Simulation summary

With DFT-r2SCAN, we obtain for P trapped at a vacancy of C in TaC [Fm-3m] (P next to 6 Ta) a shortest P-Ta distance of 2.42 Å and a distance of P from the nearest ideal C site (a vacated one) of 0.00 Å.